First-principles data

Q: What does DFT-r2SCAN give for a (110)-oriented surface of ScRh₂Cd in Fm3̄m?
A: The E_surf is 1.55 J/m².

Q: What does DFT-r2SCAN give for the (20-21) surface of YMgPd in P-62m?
A: The E_surf is 1.13 J/m².

Task: estimate the DFT-r2SCAN result for the (120) surface of ZnTiN2 in Pna21.
Answer: E_surf 1.75 J/m²

Q: What does DFT-r2SCAN give for a (101)-oriented surface of MnGa₂S₄ in I4̄ (remark: may be polar)?
A: The E_surf is 0.62 J/m².

Q: What does DFT-r2SCAN give for a (121)-oriented surface of NiIr₄ in I4/m?
A: The E_surf is 2.42 J/m².

Q: What does r2SCAN+rVV10 give for a (001)-oriented surface of HfSnS₃ in Pnma?
A: The E_surf is 0.23 J/m².

Q: What does DFT-r2SCAN give for a (110)-oriented surface of BaAg₂Ge₂ in I4/mmm?
A: The E_surf is 0.76 J/m².

Task: estimate the DFT-r2SCAN result for a (101)-oriented surface of InPaO₄ in I4₁/amd (remark: perhaps lowered by a distortion).
Answer: E_surf 1.17 J/m²

Q: What does DFT-PBEsol give for a (111)-oriented surface of Ni₅S₈ in F4̄3m (spin-paired calculation)?
A: The E_surf is 0.65 J/m².

Q: What does r2SCAN+rVV10 give for a (110)-oriented surface of CsCl-type HfRu?
A: The E_surf is 2.85 J/m².

Q: What does DFT-r2SCAN give for a (100)-oriented surface of BaCaGe in Pnma?
A: The E_surf is 0.57 J/m².

Q: What does r2SCAN+rVV10 give for a (110)-oriented surface of LiSc₂Os in Fm3̄m?
A: The E_surf is 1.76 J/m².

Q: What does r2SCAN+rVV10 give for a (110)-oriented surface of Ag₂HgGeSe₃S in Pmn2₁ (remark: perhaps lowered by a distortion)?
A: The E_surf is 0.26 J/m².

Task: estimate the DFT-r2SCAN result for a (001)-oriented surface of Sr₂GaSnN in P2₁/m.
Answer: E_surf 0.58 J/m²

Task: estimate the DFT-r2SCAN result for a (11̄3)-oriented surface of Ag₁₆Ge₇O₂₀(CO₄) in P1 (remark: may be polar).
Answer: E_surf 0.64 J/m²

Task: estimate the DFT-r2SCAN result for a (102)-oriented surface of Zn₂SiSe₄ in I4̄.
Answer: E_surf 0.53 J/m²

Task: estimate the DFT-r2SCAN result for a (111)-oriented surface of L12-ordered Cu₃Ag.
Answer: E_surf 1.29 J/m²

Q: What does r2SCAN+rVV10 give for a (101̄3)-oriented surface of BaCoO₂ in P3₁21?
A: The E_surf is 0.85 J/m².

Q: What does DFT-r2SCAN give for a (001)-oriented surface of Cs₂Pd₃S₄ in Fmmm?
A: The E_surf is 0.07 J/m².

Q: What does DFT-r2SCAN give for a (100)-oriented surface of MgAl₂GeN₄ in Pmn2₁?
A: The E_surf is 2.20 J/m².

Task: estimate the DFT-r2SCAN result for a (310)-oriented surface of Ta₄NiAl in P4/nbm (spin-paired calculation).
Answer: E_surf 2.79 J/m²

Task: estimate the DFT-r2SCAN result for a (210)-oriented surface of LaPd₂Au in P4/mmm.
Answer: E_surf 0.98 J/m²

Task: estimate the DFT-r2SCAN result for a (211)-oriented surface of LiPt₇ in Fm3̄m.
Answer: E_surf 1.94 J/m²

Q: What does r2SCAN+U give for a (022̄1)-oriented surface of langasite Ba₃Fe₃NbSi₂O₁₄ (remark: may be polar)?
A: The E_surf is 1.04 J/m².